Simulation summary

Calculations on Hg on Ge's site in rutile GeO2 [P42/mnm] (charge 0, spin 1, about D2h symmetry, nucleus: Ge with 6 O at 1.87 to 1.89 Å, 3.47 Å from the atom with the most spin, mean of 4 alike) with DD-PBE0 on HSE06 geometries yield a ⁷³Ge quadrupolar coupling constant of 14.0 MHz and a net spin within the atom's Voronoi cell of -0.001 electrons.